First-principles data

| formula | system | method | ionization energy [eV] |
|---|---|---|---|
| rutile GeO2 (0 0 1) surface | thickness t = 5.8 Å | MS2 | 8.31 |